First-principles data

## orthorhombic Cr2 Hg1 N1 in Pmmn, no. 59
PET-OMat-S (machine-learned potential) results
B0: 112 GPa

## monoclinic Hf2 O1 Sn1 in Cc, no. 9
PBEsol results
remark: doubtful: it relaxed to a cell whose proportions differ from the given one's by over 8%
B0: 136 GPa